Computed values

BaCuBi2 (space group P4/nmm) by r2SCAN+rVV10 → Cu quadrupolar coupling magnitude 1.97 MHz, highest ν_NQR(Cu) 0.985 MHz
tetragonal Bi3Sc4Ca2O2 (space group I4/mmm) by r²SCAN → Sc quadrupolar coupling magnitude 20.0 MHz, highest ν_NQR(Sc) 3.83 MHz, EFG Vzz (O) -0.64 ×10²¹ V/m², ηQ(O) 0.00, O quadrupolar coupling magnitude 0.398 MHz, highest ν_NQR(O) 0.119 MHz
rhombohedral PtPd8Ba3 (space group R-3m) by r²SCAN → closest Pd–Pd contact distance 2.72 Å, minimum palladium–platinum bond distance d_min 2.79 Å, minimum barium–palladium bond distance d_min 3.20 Å
monoclinic PdCu2F8 (space group C2/m) by r2SCAN+U+rVV10 → mean Cu Bader volume 9.1 Å³, mean Pd Bader volume 10.7 Å³, mean F Bader volume 12.9 Å³
cubic SnBaF6 (space group Fm-3m) by HSE06 → theoretical minimum direct band gap 8.17 eV, bandgap calculated with spin–orbit coupling (SOC) 8.16 eV, theoretical spin-orbit-corrected direct band-gap energy 8.16 eV
tetragonal Ba4P2Se (space group I41/amd) by r2SCAN+rVV10 → pressure coefficient of the band gap dE_g/dP -19.9 meV/GPa, theoretical hydrostatic deformation potential of the gap (dE_g/dlnV) 0.40 eV, theoretical hydrostatic deformation potential of the lowest direct gap (dE/d ln V) 0.40 eV, hydrostatic bulk modulus 20.1 GPa
Nb4P2S21 (space group C2) by r2SCAN+rVV10 → volume 23.1 Å³/atom
cubic Nb3YBa4O12 (space group Im-3m) by r²SCAN → dip position in the reflection spectrum 720 nm, reflectance R(λ_dip) 2 %
orthorhombic GaInBa3Ge2 (space group Imm2) by HSE06 → theoretical Eg 0.00 eV
monoclinic NH4NaMnP2O7·3H2O (space group Cc) by r2SCAN+U → electron effective mass at 4° from c* 0.50 m0, conduction-band effective mass along b 0.51 m0, me* (4° from [100]) 0.52 m0
monoclinic C3H4CdIN3S (space group P21/c) by r2SCAN+rVV10 → elastic constant C46 1.4 GPa
YInI6 (space group C2) by HSE06 → theoretical minimum direct band gap 2.53 eV, bandgap calculated with spin–orbit coupling (SOC) 2.10 eV, theoretical spin-orbit-corrected direct band-gap energy 2.21 eV